Ta2PdS6 (space group C2/m), interstitial H by r2SCAN+rVV10 with HSE06 band edges -> (0/+1) defect level above the top of the valence band 0.29 eV, (0/+1) defect level below the bottom of the conduction band 0.02 eV